Calculated properties

At the r²SCAN level, triclinic Ni3P40Si19Zn18 (space group P1) shows a largest atomic moment of 0.68 μB and a magnetisation of 0.00 T.
At the r²SCAN+U level, Ag8Mn7PoF48 (space group P1) (remark: the magnetic order is undecided) shows a largest atomic moment of 2.48 μB, a magnetisation of 0.00 T and a lead of parallel spins over the best other order of -3 meV per magnetic atom.